DFT results

[PBEsol] Co₃Fe₃As (R3̄m): density = 7.88 g/cm³, energy relative to competing phases = 160 meV/atom, density of states at the Fermi level = 0.90 per eV per atom
[r2SCAN] LaTlO₃ (P6₃cm): density = 7.83 g/cm³, energy relative to competing phases = -33 meV/atom, cohesive energy E_c = 5.19 eV/atom